Task: estimate the r2SCAN+U+rVV10 result for Fe2OBr4 (space group C2/m, #12).
Answer: formation energy -0.83 eV/atom

Q: What does r2SCAN meta-GGA give for TiFe4Si3 (space group Im-3m, #229)?
A: The formation energy is -0.41 eV/atom.

Task: estimate the GGA-PBE result for fcc CrH2 (nonmagnetic calculation).
Answer: formation energy 0.07 eV/atom

Task: estimate the r2SCAN meta-GGA result for UCoGa (space group P-62m, #189).
Answer: cell volume per atom 16.6 A^3/atom